First-principles data

| Formula | System | Functional | Remark | Thermodynamic threshold energy at 0 K [eV] |
|---|---|---|---|---|
| the gas-phase dissociative electron attachment e⁻ + cod → C8H11 (SMILES [CH]1/C=C\CC/C=C\C1) + H⁻ | parent molecule: 1,5-cyclooctadiene | ωB97M-V//ωB97X-D3(BJ) | not checked against measurements | 2.85 |
| gas-phase ion-pair formation e⁻ + n-Si4H10 → SiH3SiH2SiH2⁺ + SiH3⁻ + e⁻ | parent molecule: tetrasilane | r2SCAN-D4//ωB97X-D3(BJ) | not checked against measurements | 8.62 |
| gas-phase dissociative electron attachment e⁻ + GaMe(OMe)2 → GaMe(OMe) + OCH3⁻ | - | B2GP-PLYP-D3(BJ)//ωB97X-D3(BJ) | not checked against measurements | 2.40 |
| Nb(OH)₃⁺ + O + 2e⁻ channel in electron ionization of gaseous NbO(OH)₃ | - | B2GP-PLYP-D3(BJ)//ωB97X-D3(BJ) | not checked against measurements | 14.25 |
| gas-phase dissociative ionization e⁻ + SnF4(NCMe) → SnF3(NCMe) + F⁺ + 2 e⁻ | NCMe: acetonitrile | ωB97M-V//ωB97X-D3(BJ) | not checked against measurements | 22.18 |
| gas-phase dissociative electron attachment e⁻ + Co(MeCp)(CO)2 → Co(MeCp)(CO)⁻ + CO | - | ωB97M-V//ωB97X-D3(BJ) | not checked against measurements; the double hybrid and the other functionals disagree; spin-contaminated | 0.36 |
| the gas-phase dissociative ionization e⁻ + CF3CN → CF3⁺ + CN + 2 e⁻ | parent molecule: trifluoroacetonitrile | r2SCAN-D4//ωB97X-D3(BJ) | - | 13.74 |
| gas-phase dissociative ionization e⁻ + Ru(acac)(cod) → Ru(acac)⁺ + cod + 2 e⁻ | acac: acetylacetonato, cod: 1,5-cyclooctadiene | r2SCAN-D4//ωB97X-D3(BJ) | not checked against measurements | 10.58 |
| gas-phase dissociative electron attachment e⁻ + SnMe2I2 → SnMe2I⁻ + I | - | ωB97M-V//ωB97X-D3(BJ) | not checked against measurements | 0.28 |
| gas-phase dissociative ionization e⁻ + Ni(CO)3(py) → Ni(CO)3 + pyridine⁺ + 2 e⁻ | py: pyridine | r2SCAN-D4//ωB97X-D3(BJ) | not checked against measurements; the double hybrid and the other functionals disagree | 9.77 |
| the gas-phase ion-pair formation e⁻ + MoO2(OMe)2 → MoO(OMe)2⁺ + O⁻ + e⁻ | - | ωB97M-V//ωB97X-D3(BJ) | not checked against measurements | 12.15 |
| AsHF⁺ + F + 2e⁻ channel in electron ionization of gaseous AsHF₂ | - | B2GP-PLYP-D3(BJ)//ωB97X-D3(BJ) | not checked against measurements | 13.80 |
| O atom elimination from FeO(OH) upon gas-phase electron capture to leave the Fe(OH)⁻ anion | - | CCSD(T)//ωB97X-D3(BJ) | not checked against measurements; some of this molecule's thresholds have a large triples correction; a ground state's spin is unsure | 3.50 |
| the gas-phase ion-pair formation e⁻ + TaCl5(NMe3) → TaCl4(NMe3)⁺ + Cl⁻ + e⁻ | - | PBE0-D3(BJ)//ωB97X-D3(BJ) | not checked against measurements | 6.46 |
| electron-induced heterolytic cleavage ZrClI → ZrCl⁺ + I⁻ in the gas phase | - | r2SCAN-D4//ωB97X-D3(BJ) | not checked against measurements | 7.49 |
| TaO⁺ + OH⁻ channel in the electron-impact ion-pair dissociation of gas-phase TaO(OH) | - | B2GP-PLYP-D3(BJ)//ωB97X-D3(BJ) | not checked against measurements | 11.11 |